Computed values

compound; symmetry; method; result
IrKSe2; P-3m1, #164; TM; directionally averaged hole effective mass (harmonic mean) 0.971 mₑ
CoCuS2; P2_1/m, #11; N12; "directionally averaged hole effective mass (harmonic mean) 1.396 mₑ; highest Gamma-point phonon wavenumber of the calculated cell 446.6 cm^-1"
B7P2As3Sb2; R3m; LAK; directionally averaged hole effective mass (harmonic mean) 0.300 mₑ
Ti2BaSrN4; P4mm, #99; PBEsol; "directionally averaged hole effective mass (harmonic mean) 0.896 mₑ; VRH shear modulus G 50.95 GPa; Hill Young's modulus EH 134.1 GPa; stiffness matrix element C11 195.5 GPa; stiffness matrix element C12 151.9 GPa"